Q: What does r²SCAN+rVV10 give for S4I2O15 (P1)?
A: The mean Bader charge (S) is 3.95 e, the mean Bader charge (I) is 1.78 e and the mean Bader charge (O) is -1.29 e.

Task: estimate the r2SCAN meta-GGA result for K2SrBe2F8 (R-3m).
Answer: field gradient Vzz (K) -1.64 ×10²¹ V/m², field gradient's asymmetry (K) 0.00, quadrupole coupling size (K) 2.40 MHz, highest NQR line (K) 1.20 MHz, field gradient Vzz (Sr) -10.0 ×10²¹ V/m² and field gradient's asymmetry (Sr) 0.00